First-principles data

At the optB86b-vdW on r2SCAN geometries level, Ni_i in Ta2AlC in P6_3/mmc (remark: not checked against measurements) shows an E_sol(Ni) vs. bulk Ni of -0.03 eV. According to PBEsol ΔSCF on r2SCAN+rVV10 geometries, a Zr atom (bonded to 3 N and 5 C, and to Si of the surface) of intact adsorbed ZrCp(NMe2)3 on bare C54-TiSi2(001) (coverage 0.64 per nm²) (remark: its lab check passed, but had no case like this; the thin slab distorts; the surface is metastable, as it has a lower form; its calibration, in a metal, may not carry over; at best metastable, as a reacted form is lower; less sure for a transition metal in a compound) has a Zr 3d5/2 core-level binding energy (CLBE, Fermi-level reference, aligned to one measured peak) of 180.83 eV. According to r2SCAN meta-GGA, ZnSe:P (F-43m, N_P = 6.9×10²⁰ cm⁻³, 3.12% of Se sites) (periodic array of neutral dopants, at the undoped r2SCAN lattice) (remark: not checked against measurements) has an average linear lattice strain if the cell were allowed to relax of -0.140 %, a linear lattice dilation per unit dopant density of -2.04 Å³ and a theoretical strain-only band gap change ΔEg on doping of 0.018 eV. According to HSE06 hybrid DFT, Sb on Ga's site in zinc-blende GaSb in F-43m (net spin 0 μB at charge +2 and 1 μB at charge +1) has a generalised configuration coordinate offset ΔQ between the +2 and +1 charge states of 1.97 amu^½ Å and a largest atomic displacement between the +2 and +1 charge states of 0.07 Å. At the r2SCAN meta-GGA level, an O atom (bonded to 3 Ga; 3.64 Å from the defect) at interstitial H (charge +1; as a hydroxyl; nearest metals Ga at 2.3 Å, Zn at 2.5 Å, Zn at 2.5 Å, Ga at 2.9 Å and Ga at 3.1 Å) in amorphous GaZnO_x (Ga/Zn = 2/1) (remark: such values missed their lab check; a learned potential made the glass) shows a ¹⁷O quadrupole coupling constant (C_Q) of -4.34 MHz and an asymmetry parameter of the nuclear quadrupole interaction of 0.83. According to DFT-LDA, ZnO in the layered hexagonal phase constrained to stay flat, with S replacing 8.33% of the anions (stress-free, Zn48O44S4 cell) (remark: not checked against measurements) has a relative energy with respect to the wurtzite phase of 162.5 meV per formula unit. At the harmonic transition-state theory on optB88-vdW//rev-vdW-DF2 level, the reaction Ir(MeCp)(cod)* + O* → Ir(cod)* + cyclo[C(CH3)(O)CHCHCHCH]* on Ir(211) (cod: 1,5-cyclooctadiene) (remark: the same calculation in rev-vdW-DF2 missed its lab check on barriers; an adsorbate's ring lies on the surface, and has nearly left its metal; the saddle is only one stage's, and another may be higher; a much lower path may exist; DFT didn't follow the whole path) shows a log10 of the forward rate constant in s⁻¹ at 200 °C, per site at unit coverages of -16.5, a log10 of the forward rate constant in s⁻¹ at 300 °C, per site at unit coverages of -11.4 and a log10 of the forward rate constant in s⁻¹ at 400 °C, per site at unit coverages of -7.8. At the HSE06 hybrid DFT level, a nearest-neighbor Cl_O–Li_Ga pair in monoclinic gallium oxide (charge 0, spin 1/2, on the Ga site with 4 O at a mean 1.84 Å and the O site with 3 Ga at a mean 1.91 Å, about C1 symmetry, nucleus: Ga with 4 O at 1.83 to 1.86 Å, 3.28 Å from the atom with the most spin) (remark: the sign means little, as η is near 1) shows a nuclear quadrupole coupling constant (NQCC) of gallium-69 of 17.9 MHz and a nuclear quadrupole coupling asymmetry η of 0.90. According to LAK ΔSCF on r2SCAN geometries, a Ga atom (neighbours O at 1.91, 1.96, 1.98 and 2.05 Å; H at 1.58 Å; nearest metal Ga at 2.91 Å; 1.58 Å from the defect) at an O vacancy with one H 2.2 Å away (charge -1; as H on metal; the missing O was bonded to 3 Ga; the metals nearest to the vacant site are Ga at 1.5 Å, Ga at 1.6 Å, Ga at 2.2 Å, In at 3.2 Å and Ga at 3.4 Å) in amorphous InGaO_x (In/Ga = 1/5) (remark: not checked against measurements; a learned potential made the glass; metals trap two of the electrons, and in HSE06 such forms are almost never as stable as charge +1; without the cell's charged background, about 0.2 eV higher per unit of positive charge) has a ΔBE(Ga 2p) relative to the Ga mean in the defect-free film of -0.26 eV. At the ωB97M-V//ωB97X-D3(BJ) level, the metathesis reaction HfH2F2 + BH3 → HfH3F + BH2F in the gas phase (remark: not checked against measurements) shows a H(products) − H(reactants) at 298 K of 91.9 kJ mol⁻¹, a ΔGr at 1 bar and 100 °C of 88.9 kJ mol⁻¹, a ΔGr at 1 bar and 200 °C of 88.2 kJ mol⁻¹, a ΔGr at 1 bar and 300 °C of 87.6 kJ mol⁻¹ and a ΔGr at 1 bar and 400 °C of 87.0 kJ mol⁻¹. According to LAK on r2SCAN geometries, a Ga atom (bonded to 4 O; 2.92 Å from the defect) at an O vacancy holding two H (charge 0; as two H on metals; the missing O was bonded to 3 Ga; nearest metals Ga at 2.1 Å, Ga at 2.3 Å, Ga at 2.9 Å, Zn at 3.0 Å and Ga at 3.2 Å) in a-In–Ga–Zn–O with cation ratio In:Ga:Zn = 1:4:1 (remark: such values missed their lab check; a learned potential made the glass; includes a lasting rearrangement of the glass) has a ⁷¹Ga quadrupolar coupling constant C_Q of -17.0 MHz. At the rev-vdW-DF2 level, the band of the Si-O stretch of OH bonded to Si (mixed with the motion of the slab's own bonds; the higher in wavenumber of 2 such; one mode per cell) at the reacting site after the step O-H* + SiMe3(NMe2) → O-SiMe3* + HNMe2 on α-quartz SiO2(0001) covered with geminal silanols at a density of 9.7 nm⁻² (1.4 nm² cell) (remark: such values missed their lab check in r2SCAN+rVV10; the product may have lower forms) shows a harmonic frequency ω of 992 1/cm. According to optB88-vdW//rev-vdW-DF2, Ru(acac)2(CO)2* ⟶ Ru(CH3C(O)CHC(CH2)O)(acac)(CO)2* + H* over Ru(0001) at a precoverage of 23.9 B nm⁻² (1.59 nm² cell, acac: acetylacetonate) (remark: the same calculation in rev-vdW-DF2 missed its lab check on clean surfaces' barriers; the surface itself rearranges; the search may have missed a lower arrangement of the layer) has an Ea from the adsorbed reactant of 1.33 eV, a transition-state energy relative to the gas-phase reactant of -0.76 eV and a TS energy shift, covered minus clean surface, gas-referenced of 1.93 eV. According to r2SCAN+rVV10, reconstructed hydroxylated hexagonal La2O3(0001) with OH groups after adsorption of 5.0 HF/nm² (1.20 nm² cell) (remark: a rebuilt layer, which a real surface needn't reach) has a broken backbonds per supercell of 9. At the r2SCAN+rVV10 on rescaled rev-vdW-DF2 geometries level, surface-bound atomic silicon on copper (110) (1.8 Si atoms/nm², most stable site) (remark: the same calculation in rev-vdW-DF2 missed its lab check on pure metals) shows an E_ads of Si vs. bulk Si, negative if exothermic of -0.39 eV. At the rev-vdW-DF2 on r2SCAN+rVV10 geometries level, the reaction Se-Se + HF → Se-F + H-Se of one molecule with one Se-Se bond in amorphous As2Se3 (at one 2.35 Å bond picked for a low transition state, with the attacked Se bonded to 1 Se and 1 As, and the leaving Se to 1 Se and 1 As at an angle of 92° to the bond) (remark: not checked against measurements; a learned potential made the glass) shows a relative energy ΔE of the reactant complex (free gas + empty glass = 0) of -0.40 eV.